Calculated properties

r2SCAN+rVV10 run on monoclinic Tl3Tb2BiSe6 (C2/m) finished: energy separation ΔE to the next valence band = 1.06 eV
DFT (r2SCAN) run on tetragonal FrIF4 (I4/mcm) finished: number of electrons in occupied 5p states per I atom = 3.0, occupied I 5p band center relative to the valence band maximum = -3.08 eV, number of electrons in occupied 2p states per F atom = 5.5, occupied F 2p band center relative to the valence band maximum = -3.55 eV
DFT (r2SCAN) run on tetragonal Ca2AgZn3Al4 (P-4m2) finished: main component Vzz of the EFG tensor at Ca = 1.01 ×10²¹ V/m², EFG asymmetry (Ca) = 0.27, absolute value of the nuclear quadrupole coupling constant of calcium = 0.997 MHz, maximum calcium nuclear quadrupole resonance (NQR) frequency = 0.212 MHz, main component Vzz of the EFG tensor at Ag = -2.42 ×10²¹ V/m², EFG asymmetry (Ag) = 0.00
DFT (r2SCAN) run on trigonal PdCuAl3 (P3m1) (remark: metallic, and in good metals electrons carry most of the heat) finished: K/G = 1.65, longitudinal sound velocity = 6.52 km/s, shear sound velocity = 3.77 km/s, Debye velocity = 4.18 km/s, Debye characteristic temperature = 502 K, minimum lattice thermal conductivity = 1.3 W/(m K)
r2SCAN+rVV10 run on tetragonal Y5Bi4S (I4/m) finished: Fermi-level density of states = 0.24 per eV per atom
r2SCAN+rVV10 run on orthorhombic MnAuInTe3 (Cmcm) finished: mean atomic volume = 26.4 Å³ per atom
DFT (r2SCAN) run on monoclinic NiCuAu (C2/m) finished: formation enthalpy = 0.05 eV per atom
DFT (r2SCAN) run on rhombohedral Pt3AuAs8 (R-3) finished: ε1 at 633 nm = 18, imaginary part of the relative permittivity at 633 nm = 24
DFT (r2SCAN) run on SrAg2Zn4 (I4/mmm) finished: Fermi-level density of states = 0.30 per eV per atom
DFT (r2SCAN) run on monoclinic Sr2Ca5 (C2/c) finished: mean atomic volume = 47.2 Å³ per atom
DFT (r2SCAN) run on tetragonal Mg3Rh2Ag (P4/mmm) finished: bulk elastic modulus = 103 GPa
DFT (r2SCAN) run on monoclinic lanthanum sulfate (C2/c) finished: electron effective mass me* along the c direction = 9.6 m₀, electron effective mass along [010] = 41 m₀